Computed values

We ran PBEsol on Ti2V3CN4 in P-6m2 and found that its bulk modulus B<sub>0</sub> is 306 GPa. When B<sub>3</sub>PAsSb in P3m1 is calculated with PET-MAD-S 1.6 (machine-learned potential), the bulk modulus B<sub>0</sub> is 134 GPa. When YPtP2 in I-4m2 is calculated with PBEsol, the bulk modulus B<sub>0</sub> is 136 GPa. We ran PBEsol on Ba<sub>3</sub>Sc<sub>2</sub>O<sub>7</sub> in I4/mmm and found that its bulk modulus B<sub>0</sub> is 108 GPa. We ran PBEsol on ZnCdGa4O8 in C2/m and found that its bulk modulus B<sub>0</sub> is 184 GPa. We ran PET-OMat-S (machine-learned potential) on Cd<sub>4</sub>SSe<sub>2</sub>Te in R3m and found that its bulk modulus B<sub>0</sub> is 43 GPa. We ran PBEsol on SrHg<sub>2</sub>Ga<sub>2</sub> in I4/mmm and found that its bulk modulus B<sub>0</sub> is 49 GPa. We ran rVV10 on ZrS<sub>2</sub>Br<sub>2</sub> in C2/m and found that its bulk modulus B<sub>0</sub> is 24 GPa. We ran optB88-vdW on zinc silicon nitride in R3m and found that its bulk modulus B<sub>0</sub> is 168 GPa. When CsRbLi<sub>4</sub>Cl<sub>6</sub> in C2/m is calculated with SevenNet-0+D3(BJ) (machine-learned potential), the bulk modulus B<sub>0</sub> is 28 GPa. We ran r2SCAN on Ca6Mg2O in Fm-3m and found that its bulk modulus B<sub>0</sub> is 30 GPa. We ran PET-MAD-S 1.6 (machine-learned potential) on Ag<sub>2</sub>HfZn<sub>3</sub> in P4/mmm (remark: doubtful: it relaxed to a cell whose proportions differ from the given one's by over 8%) and found that its bulk modulus B<sub>0</sub> is 98 GPa.